DFT results

crystal & case & method & remark & result \\
\hline
amorphous Ga-Zn oxide (Ga:Zn = 5:1) & Ga atom (bonded to 4 O; 3.71 Å from the defect) at interstitial H (charge +1; as a hydroxyl; nearest metals Ga at 2.4 Å, Ga at 2.4 Å, Ga at 2.8 Å, Zn at 2.9 Å and Ga at 3.0 Å) & HSE06 on r2SCAN geometries & such values missed their lab check; a learned potential made the glass & quadrupole coupling C_Q of ⁷¹Ga 10.6 MHz \\
amorphous In-Ga-Zn oxide (In:Ga:Zn = 3:2:1) & Ga atom (bonded to 4 O; 2.79 Å from the defect) at interstitial H (charge -1; as a hydroxyl; nearest metals Ga at 2.4 Å, In at 2.7 Å, Ga at 2.8 Å, Ga at 3.0 Å and Ga at 3.0 Å) & r²SCAN & such values missed their lab check; a learned potential made the glass; metals trap two of the electrons, and in HSE06 such forms are almost never as stable as charge +1; the sign means little, as η is near 1 & quadrupole coupling C_Q of ⁷¹Ga -12.6 MHz; field-gradient asymmetry η 0.97 \\
a-InGaZnO (In:Ga:Zn = 1:4:1) & Ga atom (bonded to 4 O at 1.84 to 1.87 Å), quenched structure 3, no defects & HSE06 on r2SCAN geometries & such values missed their lab check; a learned potential made the glass & quadrupole coupling C_Q of ⁷¹Ga -20.5 MHz \\
a-InGaZnO (In:Ga:Zn = 1:3:2) & Ga atom (bonded to 4 O; 3.12 Å from the defect) at interstitial H (charge -1; as H on metal; nearest metals In at 1.9 Å, Ga at 1.9 Å, Zn at 2.0 Å, Ga at 3.1 Å and Ga at 3.3 Å) & LAK on r2SCAN geometries & such values missed their lab check; a learned potential made the glass; usually not the lowest form at this charge & quadrupole coupling C_Q of ⁷¹Ga 15.4 MHz \\
a-InGaZnO (In:Ga:Zn = 1:1:2) & Ga atom (bonded to 4 O at 1.81 to 1.88 Å), quenched structure 7, no defects & HSE06 on r2SCAN geometries & such values missed their lab check; a learned potential made the glass & quadrupole coupling C_Q of ⁷¹Ga -8.1 MHz \\
amorphous In-Ga mixed oxide with a molar In-to-Ga ratio of 2:1 & Ga atom (bonded to 4 O; 2.54 Å from the defect) at interstitial H (charge -1; as H on metal; nearest metals In at 1.8 Å, In at 2.3 Å, Ga at 2.5 Å, In at 3.2 Å and Ga at 3.5 Å) & HSE06 on r2SCAN geometries & such values missed their lab check; a learned potential made the glass; usually not the lowest form at this charge & quadrupole coupling C_Q of ⁷¹Ga 19.4 MHz \\
amorphous Ga-Zn mixed oxide with a molar Ga-to-Zn ratio of 2:1 & Ga atom (neighbours O at 1.87, 1.88, 1.99 and 2.00 Å; H at 1.63 Å; nearest metal Ga at 2.89 Å; 1.63 Å from the defect) at an O vacancy holding one H (charge -1; as H on metal; the missing O was bonded to 2 Ga and 1 Zn; nearest metals Zn at 1.8 Å, Ga at 1.8 Å, Ga at 2.4 Å, Ga at 3.0 Å and Ga at 3.2 Å) & r²SCAN & such values missed their lab check; a learned potential made the glass; it may ionize in a larger cell; metals trap two of the electrons & quadrupole coupling C_Q of ⁷¹Ga -7.6 MHz; field-gradient asymmetry η 0.37 \\
amorphous Ga-Zn oxide (Ga:Zn = 1:1) & Ga atom (bonded to 4 O; 3.27 Å from the defect) at an O vacancy holding two H (charge 0; as two H on metals; the missing O was bonded to 2 Ga and 1 Zn; nearest metals Ga at 1.8 Å, Zn at 2.0 Å, Zn at 3.0 Å, Zn at 3.1 Å and Ga at 3.2 Å) & r²SCAN & such values missed their lab check; a learned potential made the glass; includes a lasting rearrangement of the glass & quadrupole coupling C_Q of ⁷¹Ga 5.9 MHz; field-gradient asymmetry η 0.34 \\
a-InGaZnO$_4$ & Ga atom (bonded to 4 O; to 5 O without the defect; 2.43 Å from the defect) at an O vacancy (charge +2; the missing O was bonded to 2 Ga and 1 Zn; nearest metals Zn at 2.1 Å, Ga at 2.4 Å, Zn at 2.9 Å, Ga at 2.9 Å and In at 3.1 Å) & HSE06 on r2SCAN geometries & such values missed their lab check; a learned potential made the glass & quadrupole coupling C_Q of ⁷¹Ga -18.2 MHz \\
amorphous In-Ga mixed oxide with a molar In-to-Ga ratio of 1:5 & Ga atom (bonded to 4 O; 3.38 Å from the defect) at an O vacancy (charge 0; the missing O was bonded to 1 In and 2 Ga; nearest metals Ga at 1.5 Å, In at 1.8 Å, Ga at 2.3 Å, Ga at 3.2 Å and Ga at 3.4 Å) & r²SCAN & such values missed their lab check; a learned potential made the glass & quadrupole coupling C_Q of ⁷¹Ga 12.1 MHz; field-gradient asymmetry η 0.67 \\
a-Ga$_2$O$_3$ & Ga atom (bonded to 5 O; 2.92 Å from the defect) at an O vacancy holding one H (charge -1; as H on metal; the missing O was bonded to 3 Ga; nearest metals Ga at 1.5 Å, Ga at 1.7 Å, Ga at 2.0 Å, Ga at 3.1 Å and Ga at 3.3 Å) & HSE06 on r2SCAN geometries & such values missed their lab check; a learned potential made the glass; metals trap two of the electrons & quadrupole coupling C_Q of ⁷¹Ga -16.8 MHz \\
amorphous In-Ga mixed oxide with a molar In-to-Ga ratio of 1:2 & Ga atom (with a share of the trapped electrons; neighbours O at 1.82, 1.96 and 2.01 Å; nearest metal In at 2.64 Å; 1.63 Å from the defect) at an O vacancy (charge 0; the missing O was bonded to 2 In and 1 Ga; nearest metals Ga at 1.6 Å, In at 1.7 Å, In at 2.7 Å, In at 2.9 Å and Ga at 3.4 Å) & LAK on r2SCAN geometries & such values missed their lab check; a learned potential made the glass & quadrupole coupling C_Q of ⁷¹Ga -30.7 MHz; field-gradient asymmetry η 0.63 \\
amorphous In-Ga-Zn oxide (In:Ga:Zn = 5:1:6) & Ga atom (bonded to 5 O; to 4 O without the defect; 3.44 Å from the defect) at an O vacancy holding one H (charge +1; as H on metal; the missing O was bonded to 4 Zn; nearest metals Zn at 1.9 Å, Zn at 1.9 Å, Zn at 1.9 Å, Zn at 2.2 Å and Ga at 3.4 Å) & r²SCAN & such values missed their lab check; a learned potential made the glass & quadrupole coupling C_Q of ⁷¹Ga -13.3 MHz; field-gradient asymmetry η 0.77 \\
amorphous In-Ga mixed oxide with a molar In-to-Ga ratio of 1:1 & Ga atom (neighbours O at 1.81, 1.84, 1.88 and 1.89 Å; nearest metal Ga at 3.18 Å; 2.4 Å from the defect) at interstitial H (charge +1; as a hydroxyl; nearest metals Ga at 2.4 Å, Ga at 2.7 Å, In at 2.8 Å, In at 2.8 Å and In at 2.8 Å) & LAK on r2SCAN geometries & such values missed their lab check; a learned potential made the glass & quadrupole coupling C_Q of ⁷¹Ga -15.5 MHz; field-gradient asymmetry η 0.32 \\
amorphous Ga-Zn mixed oxide with a molar Ga-to-Zn ratio of 1:5 & Ga atom (bonded to 4 O; to 5 O without the defect; 2.44 Å from the defect) at an O vacancy holding one H (charge +1; as H on metal; the missing O was bonded to 1 Ga and 2 Zn; nearest metals Zn at 1.7 Å, Zn at 1.9 Å, Ga at 2.4 Å, Zn at 2.8 Å and Zn at 2.8 Å) & HSE06 on r2SCAN geometries & such values missed their lab check; a learned potential made the glass & quadrupole coupling C_Q of ⁷¹Ga 19.0 MHz \\
a-InGaZnO (In:Ga:Zn = 1:3:6) & Ga atom (bonded to 4 O; 3.55 Å from the defect) at an O vacancy (charge 0; the missing O was bonded to 2 Ga and 1 Zn; nearest metals Ga at 1.5 Å, Ga at 1.6 Å, Zn at 2.4 Å, Ga at 3.3 Å and Zn at 3.5 Å) & LAK on r2SCAN geometries & such values missed their lab check; a learned potential made the glass & quadrupole coupling C_Q of ⁷¹Ga 17.6 MHz \\